crystal & space group & case & theory & harmonic mean of the directional hole effective masses [m_e] & strain energy [meV atom⁻¹] & shearing stress [GPa] \\
\hline
SnGeS2 & Pmn21 & +4.5% shear strain between [001] and [010] & rev-vdW-DF2 & 0.349 & 3.428 & 1.069 \\